Calculations on K3CaIr2O9 (P6_3/mmc, #194) with DFT-r2SCAN yield a maximum ρλ over the transport axes of 455 ×10⁻¹⁶ Ω m².